First-principles data

Task: estimate the HSE06 result for Hf1 N2 Nb1 [P6<sub>3</sub>/mmc] (remark: doubtful).
Answer: electronic DOS in a window of about ±0.2 eV centered on the Fermi energy 0.435 states/eV per atom

Task: estimate the HSE06 result for Ag2 Li1 Mg4 [R-3m] (cell parameters taken from Mg<sub>4</sub>PdAg<sub>2</sub>).
Answer: electronic DOS in a window of about ±0.2 eV centered on the Fermi energy 0.316 states/eV per atom